Computed values

At the DFT-r2SCAN level, Ge at a substitutional site neighboring a N interstitial defect (Ge_Si–N_i) in diamond cubic silicon (charge +1, Cs symmetry, local vibrational mode: the highest of 2, mainly a stretch of Si-N) shows an ω_harm of 882 cm^-1, a harmonic frequency calculated in the 64-atom host supercell with one k-point of 881 cm^-1, a harmonic wavenumber after ¹⁴N → ¹⁵N isotopic substitution at the defect N atom of 861 cm^-1 and a wavenumber ν̃ in the harmonic approximation (Si-30 replacing one Si-28 atom 1.70 Å away from the defect's N) of 874 cm^-1.